Formula, Space group, Case, Functional, Remark, Result, experiment
Y2O3 (yttrium oxide), Pccn, "(010) face, thickness t = 12.1 Å", GGA-PBE, -, ionization energy 4.14 eV, -
Si5C, C2/m, "neutral vacant Si site (site 3 of 5), 24-atom supercell, C-rich conditions", LAK, doubtful: it includes the strain energy of another functional's geometry, formation energy E_f 3.55 eV, -
ordered CuCl0.5Br0.5, Pmc21, "(010) face, thickness t = 13.2 Å", GGA-PBEsol, -, E_surf -0.09 J/m², -
ordered Ga0.5Al0.5N, Cm, "C atom occupying a N lattice site (site 4 of 6), 1 out of 18", GGA-PBE, -, energy of substitution 4.09 eV, -
ordered Cd0.75Zn0.25Se0.5Te0.5, Cm, "(010) face, thickness t = 11.1 Å", PET-OMat-S (machine-learned potential), -, E_surf 0.19 J/m², -
GaAl2Sb3, Imm2, "(100) face, thickness t = 8.7 Å", revPBE+D3, -, computed band gap 0.74 eV, -
BiInSe3, R3m, "2D sheet, 2 monolayers", PET-MAD-S 1.6+D3(BJ) (machine-learned potential), -, energy of cleavage 0.39 J/m², -
Ti2Ta3Nb2C7, R3m, -, GGA-PBE, -, electronic density of states near the Fermi level (within about 0.4 eV) 0.310 states/eV per atom, -
Ga2NP, R3m, -, PBE+D3(BJ), -, electronic density of states near the Fermi level (within about 0.2 eV) 0.074 states/eV per atom, -
Au2CuSn3, P-3m1, -, PET-MAD-S 1.6 (machine-learned potential), -, compression modulus 81 GPa, -
IrNi2Pt2Al5, Cm, -, GGA-PBEsol, -, cell volume per atom 14.3 A^3/atom, -
orthorhombic calcium hydride, -, "(010) face, thickness t = 5.3 Å", DFT-LDA, -, computed lowest direct band-gap energy E_dir 3.191 eV, -
SnTiO4, I41md, "(110) face, thickness t = 9.5 Å", rVV10, -, ionization energy 7.92 eV, -
Co2C (dicobalt carbide), Pnnm, "(100) face, thickness t = 4.3 Å", GGA-PBEsol, -, average distance from each atom to its closest neighbor 1.854 angstrom; film thickness measured between the outermost atomic centers 2.944 angstrom; shortest interatomic distance d_min 1.841 angstrom, -
L12 MnNi3, Pm-3m, "(111) surface, 4.1 Å film", RPBE, -, work function Φ 4.54 eV, -
Ru (ruthenium), Fm-3m, "(110) face, thickness t = 5.3 Å", optB86b-vdW, -, electronic density of states near the Fermi level (within about 0.2 eV) 1.374 states/eV per atom, -
Ga2S3 (gallium(III) sulfide), Imm2, "(100) face, thickness t = 3.6 Å", DFT-LDA, -, computed band gap 2.61 eV, bulk Ga2S3 (Cc): band gap = 3.2 eV
Cu3Sb (tricopper antimonide), -, "thin film exposing the (100) face, around 9 angstroms thick, outermost copper swapped out for silver", GGA-PBE, -, work function Φ 4.34 eV, -
AgLiS, Cmcm, "(100) surface, 4.5 Å film", PBE0@PBE, -, EA 2.56 eV, -
HfTe2, P-3m1, "sheet, 1 layer", DFT-LDA, -, work function Φ 4.98 eV, -
rhombohedral bismuth selenide, R-3m, "2D sheet, 1L", DFT-LDA, -, energy of cleavage 0.29 J/m², -
antifluorite Li2Se, Fm-3m, "(111) surface, 6.9 Å film", PBE+D3, -, ionization energy 4.58 eV, -
YInB2N4, Cm, "(010) surface, 7.2 Å film", HSE06@PBE, -, computed lowest direct band-gap energy E_dir 2.216 eV, -
L10 CoPt, -, "(110) face, thickness t = 5.7 Å", MEAM (force field), -, E_surf 2.41 J/m², -